{"compound": "monoclinic Na2TbDyTe4", "space_group": "P2/m", "method": "r2SCAN+rVV10 shifted to the HSE06 gap", "refractive index n for 589 nm light polarised normal to (001)": 2.75, "refractive index at 589 nm for light polarized along b": 3.08, "refractive index along the a axis at 589 nm": 3.08}
{"compound": "monoclinic Cs3PmBi2Te6", "space_group": "C2/m", "method": "r2SCAN+rVV10 shifted to the HSE06 gap", "refractive index n for 589 nm light polarised normal to (001)": 3.18, "refractive index at 589 nm for light polarized along b": 3.86, "refractive index along the a axis at 589 nm": 3.87}
{"compound": "TeSe2", "space_group": "P2", "method": "r2SCAN+rVV10 shifted to the HSE06 gap", "refractive index n for 589 nm light polarised at 10° to the c axis": 4.26, "refractive index at 589 nm for light polarized along b": 4.38, "refractive index at 589 nm nearly normal to the bc plane": 5.31}
{"compound": "hexagonal SrBi2O(BO3)2", "space_group": "P63/m", "method": "r2SCAN+rVV10 shifted to the HSE06 gap", "no(589 nm)": 2.22, "refractive index n in the crystallographic c direction at λ = 589 nm": 2.13}
{"compound": "monoclinic LaNI", "space_group": "C2/m", "method": "r2SCAN+rVV10 shifted to the HSE06 gap", "refractive index n for 589 nm light polarised normal to (001)": 2.55, "refractive index along the a axis at 589 nm": 2.80, "refractive index at 589 nm for light polarized along b": 2.92}
{"compound": "Rb2Zn(SO4)2·6H2O", "space_group": "P21/c", "method": "r2SCAN shifted to the HSE06 gap", "refractive index at 589 nm nearly normal to the bc plane": 1.51, "refractive index at 589 nm for light polarized along b": 1.51, "refractive index n for 589 nm light polarised at 6° to the c axis": 1.52, "experiment": "refractive index = 1.4833 (at 589 nm, least principal value, 298 K)"}
{"compound": "MoOCl3", "space_group": "P21/c", "method": "r2SCAN+U+rVV10 shifted to the HSE06 gap", "refractive index at 589 nm for light polarized along b": 2.11, "refractive index n for 589 nm light polarised at 31° to the c axis": 2.16, "refractive index at 589 nm in a direction 29° from the a axis": 2.27}
{"compound": "Fe2Mo3O8", "space_group": "Cmc21", "method": "r2SCAN+U shifted to the HSE06 gap", "refractive index along the a axis at 589 nm": 3.12, "refractive index at 589 nm for light polarized along b": 3.28, "refractive index n in the crystallographic c direction at λ = 589 nm": 2.64}
{"compound": "trigonal TlPbUCl6", "space_group": "P-31c", "method": "r2SCAN+U shifted to the HSE06 gap", "no(589 nm)": 1.93, "refractive index n in the crystallographic c direction at λ = 589 nm": 1.87}
{"compound": "orthorhombic FrNa5P2", "space_group": "Immm", "method": "r2SCAN+rVV10 shifted to the HSE06 gap", "refractive index along the a axis at 589 nm": 2.93, "refractive index at 589 nm for light polarized along b": 2.58, "refractive index n in the crystallographic c direction at λ = 589 nm": 3.22}
{"compound": "orthorhombic Ca5In2P6", "space_group": "Pbam", "method": "r2SCAN shifted to the HSE06 gap", "refractive index along the a axis at 589 nm": 3.32, "refractive index at 589 nm for light polarized along b": 3.98, "refractive index n in the crystallographic c direction at λ = 589 nm": 3.37}
{"compound": "monoclinic ordered K0.5Na0.5InBr2", "space_group": "P2/m", "method": "r2SCAN+rVV10 shifted to the HSE06 gap", "refractive index at 589 nm for light polarized along b": 2.08, "refractive index along the a axis at 589 nm": 2.08, "refractive index n for 589 nm light polarised normal to (001)": 2.12}
{"compound": "CdS", "space_group": "P42/mnm", "method": "r2SCAN+rVV10 shifted to the HSE06 gap", "no(589 nm)": 2.39, "refractive index n in the crystallographic c direction at λ = 589 nm": 2.45, "experiment": "CdS (P63mc): refractive index = 2.5 (at 589.3 nm, in the basal plane); CdS (hexagonal, P63mc): refractive index = 2.525 (single crystal, at 589 nm, along c, 298 K)"}
{"compound": "Cs2GaBSe4", "space_group": "C2", "method": "r2SCAN+rVV10 shifted to the HSE06 gap", "refractive index along a* (λ = 589 nm)": 2.10, "refractive index at 589 nm for light polarized along b": 2.13, "refractive index n in the crystallographic c direction at λ = 589 nm": 2.33}
{"compound": "tetragonal RbPdPS4", "space_group": "I4/mcm", "method": "r2SCAN+rVV10 shifted to the HSE06 gap", "no(589 nm)": 2.00, "refractive index n in the crystallographic c direction at λ = 589 nm": 2.57}
{"compound": "tetragonal Ga2SiTe", "space_group": "I-42d", "method": "r2SCAN+rVV10 shifted to the HSE06 gap", "no(589 nm)": 4.21, "refractive index n in the crystallographic c direction at λ = 589 nm": 4.19}